When the neutral V(Al) defect in tetragonal AlCa2O4 in I4/mmm, tetragonal (35-atom host supercell, chemical potentials taken from the elemental phases) is calculated with MACE-MPA-0 (machine-learned potential), the defect formation energy is 11.2 eV.

We ran optB86b-vdW on the (101) face of tetragonal YB2C2 in I4/mcm, tetragonal (10.6-Å-thick slab) and found that its vacuum work function is 3.4 eV.

When the neutral Ni(Al) defect (next to 11 Al and 1 Ni) in tetragonal Al8Ni in I4/mmm, tetragonal (supercell of 27 atoms) is calculated with v2-sregTM, the density of electronic states g(E) within roughly 0.4 eV on either side of the Fermi level is 0.438 states/eV per atom.

When the (110) face of tetragonal ordered Mg0.75Zn0.25Au in P4/mmm, tetragonal (4.6-Å-thick slab) is calculated with r²SCAN+SOC, the density of electronic states g(E) within roughly 0.2 eV on either side of the Fermi level is 0.378 states/eV per atom.

We ran r2SCAN on tetragonal GaAl2Ru12 in I4/m, tetragonal and found that its density of electronic states g(E) within roughly 0.4 eV on either side of the Fermi level is 1.132 states/eV per atom and its E_mix (ref. Ru4Ga and Ru4Al, both I4/m) is -1.299 meV atom⁻¹.

When the (001) face of monoclinic Au4Ca3Ge2 in C2/m, monoclinic (15.9-Å-thick slab) is calculated with PBEsol, the calculated VBM–CBM gap is 0.0 eV.

We ran PET-MAD-S 1.6 (machine-learned potential) on the Sb(Sn) defect in tetragonal Sn2AlMgSr in I-4m2, tetragonal (1 out of 10) and found that its substitution energy E_sub is -0.5 eV.

When Al substituting for Ga in V3Ga2C in P4132 (1 in 8) is calculated with r²SCAN+rVV10+SOC, the calculated energy separation between the highest filled and lowest empty states is 0.000 eV.